Calculated properties

Calculations on the reaction Y* + F* + Sn(acac)2(g) → Y(acac)* + SnF(acac)(g) at the added Y atom (originally bonded to 6 F) on (010) surface of YF$_3$ with one extra YF$_3$ unit (1.66 nm² cell) with HSE06-D3(BJ)//r2SCAN+rVV10 (remark: not checked against measurements) yield a reaction energy of the ligand uptake step of -0.71 eV.
Calculations on the reaction Hf(C2H5)* + F* + C2H6(g) → Hf(C2H5)2* + HF(g) at a top Hf atom (originally bonded to 6 F) on ($\bar{1}$11) surface of HfF$_4$ (1.78 nm² cell) with rev-vdW-DF2//r2SCAN+rVV10 (remark: not checked against measurements) yield a reaction energy of the ligand uptake step of 2.40 eV.
Calculations on the reaction Hf* + F* + CH3SH(g) → Hf(SCH3)* + HF(g) at a top Hf atom (originally bonded to 6 F; already out on the surface, 6.3 Å from its lattice site) on fluorinated monoclinic HfO2(-111), with 18.3 F per nm² (in a rebuilt form of the surface, 1.31 nm² cell) with rev-vdW-DF2//r2SCAN+rVV10 (remark: not checked against measurements; the surface has many rebuilt forms, and lower ones may exist; the surface is metastable, as it has a lower form) yield a reaction energy of the ligand uptake step of 1.06 eV.
Calculations on the reaction La(OiPr)2* + Cl* + iPrOH(g) → La(OiPr)3* + HCl(g) at a top La atom (originally bonded to 8 Cl) on LaCl3(10-10) (1.96 nm² cell) with ωB97M-V//r2SCAN+rVV10 (remark: not checked against measurements) yield a reaction energy of the ligand uptake step of 0.64 eV.
Calculations on the reaction Ga* + F* + HNMe2(g) → Ga(NMe2)* + HF(g) at a top Ga atom (originally bonded to 6 F) on GaF$_3$(01$\bar{1}$2) surface at a six-coordinate site (2.01 nm² cell) with rev-vdW-DF2//r2SCAN+rVV10 (remark: not checked against measurements; a state may be metastable) yield a reaction energy of the ligand uptake step of 0.15 eV.
Calculations on the reaction Mn(HCOO)* + Cl* + HCOOH(g) → Mn(HCOO)2* + HCl(g) at a top Mn atom (originally bonded to 5 Cl) on (10$\bar{1}$4) surface of MnCl$_2$ (1.58 nm² cell) with rev-vdW-DF2//r2SCAN+rVV10 (remark: not checked against measurements) yield a reaction energy of the ligand uptake step of 0.17 eV.
With RPBE//r2SCAN+rVV10, we obtain for the reaction Ga* + F* + CF3COOH(g) → Ga(CF3COO)* + HF(g) at a top Ga atom (originally bonded to 3 F and 2 O) on F-terminated β-Ga$_2$O$_3$(010) (11.6 F/nm²) (1.37 nm² cell) (remark: not checked against measurements; the surface is metastable, as it has a lower form) a reaction energy of the ligand uptake step of -0.36 eV.
Calculations on the reaction ZrH3* + F* + H2(g) → ZrH4* + HF(g) at a top Zr atom (originally bonded to 6 F) on a-ZrF$_4$ (1.39 nm² cell) with r2SCAN+rVV10 (remark: not checked against measurements; one site of one small amorphous model) yield a reaction energy of the ligand uptake step of 2.11 eV.
Calculations on the reaction Al(C2H5)* + F* + C2H6(g) → Al(C2H5)2* + HF(g) at a top Al atom (originally bonded to 5 F) on α-AlF$_3$, (11$\bar{2}$0) surface (1.39 nm² cell) with RPBE//r2SCAN+rVV10 (remark: not checked against measurements; a state may be metastable) yield a reaction energy of the ligand uptake step of 3.49 eV.
Calculations on the reaction Cd* + F* + Zn(C2H5)2(g) → Cd(C2H5)* + ZnF(C2H5)(g) at a top Cd atom (originally bonded to 7 F) on (111) surface of CdF$_2$ (1.50 nm² cell) with HSE06-D3(BJ)//r2SCAN+rVV10 (remark: not checked against measurements; a state may be metastable) yield a reaction energy of the ligand uptake step of 0.73 eV.
With ωB97M-V//r2SCAN+rVV10, we obtain for the reaction La(dmae)* + F* + Hdmae(g) → La(dmae)2* + HF(g) (dmae = 2-dimethylaminoethoxide) at a top La atom (originally bonded to 9 F) on LaF3(0001) (1.33 nm² cell) (remark: not checked against measurements; a state may be metastable; crowded by its periodic images) a reaction energy of the ligand uptake step of -0.12 eV.
With RPBE//r2SCAN+rVV10, we obtain for the reaction In(OCH3)* + F* + CH3OH(g) → In(OCH3)2* + HF(g) at a top In atom (originally bonded to 3 O and 3 F) on fluorinated (111) facet of bixbyite In$_2$O$_3$ carrying 3.4 F per square nanometre (1.78 nm² cell) (remark: not checked against measurements) a reaction energy of the ligand uptake step of 0.40 eV.
With RPBE//r2SCAN+rVV10, we obtain for the reaction In* + THF(g) → In(THF)* at a top In atom (originally bonded to 6 F) on (01$\bar{1}$2) surface of InF$_3$ (1.17 nm² cell) (remark: not checked against measurements) a reaction energy of the ligand uptake step of -0.19 eV.
Calculations on the reaction Al(CF3COO)* + F* + CF3COOH(g) → Al(CF3COO)2* + HF(g) at a top Al atom (originally bonded to 3 O and 3 F) on fluorinated α-Al$_2$O$_3$(0001) with 15.3 F/nm² (1.37 nm² cell) with HSE06-D3(BJ)//r2SCAN+rVV10 (remark: not checked against measurements; a state may be metastable) yield a reaction energy of the ligand uptake step of 0.98 eV.
With HSE06-D3(BJ)//r2SCAN+rVV10, we obtain for the reaction Sc(N2H4)* + N2H4(g) → Sc(N2H4)2* at a top Sc atom (originally bonded to 5 F) on fivefold site on the (100) surface of ScF$_3$ (1.62 nm² cell) (remark: not checked against measurements; a state may be metastable; includes a rearrangement of the surface) a reaction energy of the ligand uptake step of -0.91 eV.
With RPBE//r2SCAN+rVV10, we obtain for the reaction Ga(Me2amd)* + F* + H(Me2amd)(g) → Ga(Me2amd)2* + HF(g) (Me2amd = N,N'-dimethylacetamidinate) at a top Ga atom (originally bonded to 3 N and 3 F) on GaN(0001) at θ(F) = 0.75 ML with respect to top-layer Ga (1.40 nm² cell) (remark: not checked against measurements; a state may be metastable; the polar slab has an unscreened field) a reaction energy of the ligand uptake step of 2.92 eV.
With RPBE//r2SCAN+rVV10, we obtain for the reaction Sn(Me2amd)2* + F* + H(Me2amd)(g) → Sn(Me2amd)3* + HF(g) (Me2amd = N,N'-dimethylacetamidinate) at a top Sn atom (originally bonded to 5 O and 1 F) on fluorinated rutile SnO$_2$(110) (9.3 F/nm²) (1.29 nm² cell) (remark: not checked against measurements; a state may be metastable; crowded by its periodic images; sensitive to the slab's thickness) a reaction energy of the ligand uptake step of 1.51 eV.
Calculations on the reaction Sr(NMe2)* + F* + Ga(NMe2)3(g) → Sr(NMe2)2* + GaF(NMe2)2(g) at a top Sr atom (originally bonded to 7 F) on SrF2(111) (1.29 nm² cell) with rev-vdW-DF2//r2SCAN+rVV10 (remark: not checked against measurements) yield a reaction energy of the ligand uptake step of 1.49 eV.
With rev-vdW-DF2//r2SCAN+rVV10, we obtain for the reaction Ti(HCOO)3* + F* + HCOOH(g) → Ti(HCOO)4* + HF(g) at a top Ti atom (originally bonded to 4 O and 2 F) on fluorinated anatase TiO$_2$(101) with an F coverage of 10.3 nm⁻² (1.16 nm² cell) (remark: not checked against measurements) a reaction energy of the ligand uptake step of 0.36 eV.
With rev-vdW-DF2//r2SCAN+rVV10, we obtain for the reaction Ca(OCH3)* + F* + Si(CH3)3(OCH3)(g) → Ca(OCH3)2* + SiF(CH3)3(g) at a top Ca atom (originally bonded to 7 F) on (111) surface of CaF$_2$ (1.52 nm² cell) (remark: not checked against measurements) a reaction energy of the ligand uptake step of 0.24 eV.
With r2SCAN+rVV10, we obtain for the reaction Co* + CF3COOH(g) → Co(CF3COO)* + H* (on O) at a top Co atom (originally bonded to 5 O) on clean CoO(100) slab (1.42 nm² cell) (remark: not checked against measurements) a reaction energy of the ligand uptake step of -1.85 eV.
With r2SCAN+rVV10, we obtain for the reaction MgCl* + F* + HCl(g) → MgCl2* + HF(g) at a top Mg atom (originally bonded to 3 O and 3 F) on fluorinated MgO(111), with 13.1 F per nm² (1.22 nm² cell) (remark: not checked against measurements; a state may be metastable) a reaction energy of the ligand uptake step of 0.87 eV.
Calculations on the reaction Zn* + N2H4(g) → Zn(N2H4)* at a top Zn atom (originally bonded to 5 F) on (110) surface of ZnF$_2$ (1.65 nm² cell) with rev-vdW-DF2//r2SCAN+rVV10 (remark: not checked against measurements) yield a reaction energy of the ligand uptake step of -2.10 eV.
With r2SCAN+rVV10, we obtain for the reaction Ni* + TMEDA(g) → Ni(TMEDA)* (TMEDA = tetramethylethylenediamine) at a top Ni atom (originally bonded to 5 F) on (110) surface of NiF$_2$ (1.20 nm² cell) (remark: not checked against measurements) a reaction energy of the ligand uptake step of -3.19 eV.
With r2SCAN+rVV10, we obtain for the reaction Cu(PMe3)* + PMe3(g) → Cu(PMe3)2* at a top Cu atom (originally bonded to 3 I) on (110) surface of CuI (1.52 nm² cell) (remark: not checked against measurements; includes a rearrangement of the surface) a reaction energy of the ligand uptake step of -1.14 eV.
With RPBE//r2SCAN+rVV10, we obtain for the reaction Ba* + F* + HCl(g) → BaCl* + HF(g) at a top Ba atom (originally bonded to 7 F) on (111) surface of BaF$_2$ (1.48 nm² cell) (remark: not checked against measurements) a reaction energy of the ligand uptake step of -0.12 eV.